model native oxide of Cu: Cu2O(100), bridging OH coverage 5.6 per nm², reaction Mo(MeCp)(CO)2(NO) → C8H6MoNO3* + H* (by C-H scission; Mo(MeCp)(CO)2(NO) = dicarbonyl(methylcyclopentadienyl)(nitrosyl)molybdenum), slab cell with a surface area of 1.43 nm² by r2SCAN+rVV10 (remark: not checked against measurements) -> adsorbed-product state energy with respect to the isolated reactants (with annealing of the surface) -0.34 eV
gas-phase reaction Al(CH3CH(CH3)O)(CH3)2 + HOSiH2OSiH2OH → Al(OSiH2OSiH2OH)(CH3)2 + CH3CH(CH3)OH, path: proton relay through the neighboring OH; second reactant: a molecular model of a pair of neighbouring silanols; surface modeled: silica by PBE0-D3(BJ)//ωB97X-D3(BJ) (remark: not checked against measurements; the saddle lies below the separated products; the direct proton transfer may be lower) -> ΔH‡(298 K) relative to separated reactants on the singlet surface -117.3 kJ mol⁻¹
aqueous cleavage of the Si-O bond of Si(OH)2-O in the ring Si(OH)2O(Si(OH)2O)2 (a cluster model of strained SiO2) by HF, with 3 extra explicit water molecules and 1 M etchant, via an associative route by r2SCAN-D4/SMD//B3LYP-D4 (remark: this method missed its lab check) -> Gibbs energy of activation at 25 °C taken as the largest increase from the reactants or any preceding minimum 37.9 kJ mol⁻¹, decadic logarithm of the Eyring–Polanyi rate per bond in s⁻¹ at 25 °C with etchant at 1 mol dm⁻³ 6.1
H out-diffusion at the Co/Si-terminated CoSi(100) surface, 10.3 H/nm² adlayer (8 per cell), initial state: weakest-bound atom at its most stable site up to 2.15 Å deep, final state: at its most stable surface site, others adsorbed throughout by rev-vdW-DF2 (remark: not checked against measurements; metastable, as a structure with two adatoms bonded lies lower) -> energy barrier for the entire pathway, neglecting zero-point vibrational energy 0.02 eV
a free-standing (101) film of 8 cation layers cut from polar orthorhombic (Pca21) HfO2, polar axis c, with 1 × (O replaced by NH) on each face per 36 Å² cell by one-shot HSE06 on r2SCAN+rVV10 orbitals and geometries (remark: this method missed its lab check; it may have no barrier to the lower form; sensitive to the arrangement of H; only metastable; the k-mesh can miss a band edge) -> IE from the bulk valence band edge (P⁺ face) 6.09 eV, IE from the bulk valence band edge (P⁻ face) 7.96 eV
gaseous ZrCl4(AsH3)⁺, doublet, cation of: (arsine)tetrachlorozirconium by ωB97X-D3(BJ) -> maximum bond angle θ(Cl-Zr-Cl) 114 degrees
the gas-phase dissociation CFCl2 → CCl2 + F by B2GP-PLYP-D3(BJ)//ωB97X-D3(BJ) (remark: not checked against measurements) -> 0 K bond dissociation energy 4.19 eV
non-crystalline SiO2 with 4.1 surface OH groups per square nanometer, reaction O-[C5H13O2Si]* + RuCp2 → O-Ru(C5H5)* + [C5H13O2Si]C5H5 (RuCp2 = bis(cyclopentadienyl)ruthenium) at a full inhibitor layer of trimethoxy(propyl)silane (bound by Si(nPr)(OMe)3 + H* → SiC5H13O2* + CH4O; 2.8 per nm²), less one molecule per cell,, slab cell with a surface area of 1.45 nm² by ωB97M-V//r2SCAN+rVV10 (remark: not checked against measurements; a higher saddle may lie on the way; from a constrained structure, not a true saddle; one patch of a glass that a learned potential made; the slab has a lower form) -> TS energy relative to separated reactants 3.11 eV, energy barrier with respect to the adsorbed state 3.91 eV
reaction in which H2O2 in water oxidizes the indium–nitrogen bond of the InN model cluster InCl2(H2O)-NH2, stepwise oxidation mechanism, 3 additional explicit waters, etchant concentration 1 mol/L by B3LYP-D4/C-PCM (remark: this method missed its lab check; the metal has fewer neighbors than in many solids, so may react far more easily than its film; the metal may hold too few waters; ωB97M-V's barriers on metals are below measured ones) -> increase in Gibbs energy at 25 °C across the pair of points setting the barrier in ωB97M-V 126.0 kJ mol⁻¹
bare TiN(100), reaction [C4H9S]* + WCl5 → Cl* + [C4H9S]WCl4 at a full inhibitor layer of butanethiol (bound by BuSH → C4H9S* + ½ H2; 5.6 per nm²), less one molecule per cell,, 1.78 nm² cell, gas at 10 Pa by transition-state theory on r2SCAN+rVV10 (remark: not checked against measurements; from a constrained structure, not a true saddle; in the adsorbed product the ligand only bridges to the surface; its electronic state is in doubt; other bonds change too; the reference layer relaxed to a lower form; the top may be a constrained point on the way into the layer; with estimated vibrations) -> base-10 logarithm of the per-site net rate in s⁻¹ at 250 °C, assuming no competing reactions -2.5, base-10 logarithm of the per-site net rate in s⁻¹ at 400 °C, assuming no competing reactions -2.2, base-10 logarithm of the per-site net rate in s⁻¹ at 550 °C, assuming no competing reactions -2.0
thermal ALD of Rh on Rh(111) from RhCl3, then O2, then NH3, doses: 10 Pa for 2 s then 100 Pa for 10 s then 100 Pa for 10 s, with 5 s purges by a mean-field microkinetic model on optB88-vdW//rev-vdW-DF2 (worse than guessing on published processes) (remark: this model missed its lab check; unlimited, CVD-like growth from an endless supply of gas, with solid RhO2 favoured) -> net Rh atom uptake per ALD cycle at 300 °C 1.0 atoms/nm², net Rh atom uptake per ALD cycle at 400 °C 50 atoms/nm²
4H-SiC (P6_3mc), Al replacing Si next to interstitial C, 4H polytype, charge 0, spin 1/2, on the quasi-cubic site of Si, about Cs symmetry, nucleus: Si with 4 C at 1.80 to 1.86 Å, 1.8 Å from the atom with the most spin, mean of 2 alike by hybrid DFT (HSE06) (remark: the isotropic part lacks core polarization) -> isotropic hyperfine constant a(²⁹Si) -87.4 MHz, anisotropic ²⁹Si hyperfine constant b (A∥ = a + 2b) -11.7 MHz
(La, Al) co-substituted perovskite SrTiO3 (1 La on Sr sites and 1 Al on Ti sites per 4 formula units), lowest-energy config. found, stress σ = 0, s.g. P2 by r2SCAN+rVV10 (remark: not checked against measurements) -> avg. bond distance for Al 1.917 Å, shortest bond distance involving aluminum 1.908 Å, effective coordination number of Al 6, largest deviation of Al from its ideal lattice site 0.00 Å, largest deviation of O from its ideal lattice site 0.32 Å
Al2RhLi (Fm-3m), relaxed using the r2SCAN functional by r2SCAN+SOC + Boltzmann transport with a constant relaxation time (remark: the same calculation in r2SCAN missed its lab check on Hall coefficients for a constant mean free path) -> ordinary R_H (295 K, B → 0) 0.713 ×10⁻¹⁰ m³/C
zinc-blende BP (F-43m), Na interstitial, q = +1 by DFT-PBEsol -> isotropic on-site force constant of Na 19.9 eV/Å²
M-phase (P21/c) ZrO2 (001) film with 6 layers of metal ions and vacuum on both sides, pristine surfaces, ε_biaxial = -3% by one-shot HSE06 on r2SCAN+rVV10 orbitals and geometries (remark: not checked against measurements) -> surface energy γ (mean of both faces, relative to the equally strained crystal) 1.33 J/m², energy difference ΔE relative to the undeformed monoclinic (P21/c) bulk crystal 421.5 meV per cation, E_rel of the parent bulk at equal strain (ref. unstrained bulk m-phase, P21/c) 70.8 meV per cation